DFT results

HISS gives Sn2CaO3 (#62) a band gap calculated with HISS of 2.36 eV and a calculated smallest vertical gap relative to the band gap E_g, both from HISS of 0.06 eV.
HISS predicts that Cu2GeTeS2 (Imm2) has a band gap calculated with HISS of 1.34 eV and a calculated smallest vertical gap relative to the band gap E_g, both from HISS of 0.34 eV.
HISS gives SiC4N4H10 (#15) a band gap calculated with HISS of 5.18 eV and a calculated smallest vertical gap relative to the band gap E_g, both from HISS of 0.00 eV.
HISS predicts that Ca2Al2Sn2O9 (Pbcn) has a band gap calculated with HISS of 5.88 eV and a calculated smallest vertical gap relative to the band gap E_g, both from HISS of 0.00 eV.
HISS predicts that Cu2ZnSnS4 (Pc) has a band gap calculated with HISS of 1.84 eV and a calculated smallest vertical gap relative to the band gap E_g, both from HISS of 0.00 eV.
HISS predicts that ordered Mg0.2Zn0.8O (#36) has a band gap calculated with HISS of 3.93 eV and a calculated smallest vertical gap relative to the band gap E_g, both from HISS of 0.00 eV. As measured, Mg0.2Zn0.8O (alloy, wurtzite, P63mc) has an optical gap of 3.75 eV (film, 300 K, nominal composition, Mg fraction 0.1725 by EDX, Tauc plot of absorption).
HISS predicts that CaAl2Si2-type BaMg2As2 (P-3m1) has a band gap calculated with HISS of 1.90 eV and a calculated smallest vertical gap relative to the band gap E_g, both from HISS of 0.61 eV.
HISS predicts that Zn5Rb2As4 (#63) has a band gap calculated with HISS of 1.27 eV and a calculated smallest vertical gap relative to the band gap E_g, both from HISS of 0.41 eV.
HISS predicts that ZnBeSi2As4 (#82) has a band gap calculated with HISS of 2.04 eV and a calculated smallest vertical gap relative to the band gap E_g, both from HISS of 0.00 eV.
HISS predicts that Zn4OTe3 (#215) has a band gap calculated with HISS of 0.58 eV and a calculated smallest vertical gap relative to the band gap E_g, both from HISS of 0.00 eV.
HISS predicts that BeCu2GeS4 (#121) has a band gap calculated with HISS of 2.00 eV and a calculated smallest vertical gap relative to the band gap E_g, both from HISS of 0.12 eV.
HISS gives ZnCu2SiTe4 (#82) a band gap calculated with HISS of 1.57 eV and a calculated smallest vertical gap relative to the band gap E_g, both from HISS of 0.28 eV. When ZnCu2SiTe4 (stannite, I-42m) is measured, the band gap is 1.47 eV (300 K, direct).
HISS gives ScGaO3 (C2/m) a band gap calculated with HISS of 6.35 eV and a calculated smallest vertical gap relative to the band gap E_g, both from HISS of 0.00 eV.
HISS gives hexagonal magnesium boron nitride a band gap calculated with HISS of 3.12 eV and a calculated smallest vertical gap relative to the band gap E_g, both from HISS of 0.00 eV.
HISS gives SnCdRb2Te4 (#121) a band gap calculated with HISS of 1.82 eV and a calculated smallest vertical gap relative to the band gap E_g, both from HISS of 0.32 eV.
HISS predicts that Zn2GeSe4 (#121) has a band gap calculated with HISS of 2.93 eV and a calculated smallest vertical gap relative to the band gap E_g, both from HISS of 0.00 eV.